Simulation summary

Within MS-B86bl, CuMnAs in P4/nmm (-2% biaxial strain in the (001) plane) (remark: not the ground state) is found to have a net moment of 1.05 μB/atom. MgHg3S4 in C2/m, No. 12 was studied in r2SCAN, where its volume equals 21.6 Å³/atom. Within BEEF-vdW, Rb4ClBr3 in Pm-3m, No. 221 (under uniaxial strain of +2.4% in the [110] direction, other dimensions fixed) is found to have a calculated band gap of 4.25 eV. Within r2SCAN, Ti2Sn2TeS3Se4 in P1 is found to have a density of 3.987 g/cm³, a mean distance to the nearest neighbour of 2.370 Å, a lattice constant a of 6.643 Å, a lattice constant b of 6.758 Å, a lattice constant c of 8.325 Å and a mean distance from S to its 2 nearest neighbours of 2.351 Å. Ba2Ta2O7 in Imma, No. 74 was studied in PBEsol, where its energy of formation equals -3.06 eV/atom. Within PBEsol, In2S2Te in Immm, No. 71 is found to have a volume of 26.8 Å³/atom. Within HSE06, BaPtCd3 in I4mm (on the lattice of BaPtIn3) is found to have a density of states within about 0.2 eV of the Fermi level of 0.453 states/eV per atom. ZnSiO3 in Amm2 was studied in MACE-MPA-0+D3(BJ) (machine-learned potential) (remark: without LO-TO splitting), where its top optical phonon equals 960 cm-1.